At the PBEsol at r²SCAN's lattice level, Be incorporated on the Ga sublattice next to As incorporated on the N sublattice in wurtzite GaN (q = +1, point group Cs) (remark: the structure may be metastable in r2SCAN; the structure changed as it relaxed) shows an interatomic distance d_Be–N from the defect Be, averaged over 3 adjacent N atoms of 1.706 Å.
At the HSE06 at r²SCAN's lattice level, a N monovacancy next to Be incorporated on the Al sublattice in 2H-AlN (q = -1, point group Cs) shows an interatomic distance d_Be–N from the defect Be, averaged over 3 adjacent N atoms of 1.719 Å.